DFT results

In2CoNiSn2 (R3m, #160), +0.8% biaxial strain in the (11-20) plane / r2SCAN-L / density of states within about 0.2 eV of the Fermi energy: 0.582 states/eV per atom